Computed values

- cubic Ge₃N₄ [I4̄3d], Sb dopant on a Ge site, 1 in 12: PBE (remark: doubtful) total spin magnetic moment of the cell 0.477 Bohr magnetons, maximum atom-resolved spin moment 0.159 Bohr magnetons
- wurtzite MgTe [P63mc], Sb substituting for Te, 1 in 18: r2SCAN total spin magnetic moment of the cell 0.998 Bohr magnetons, maximum atom-resolved spin moment 0.251 Bohr magnetons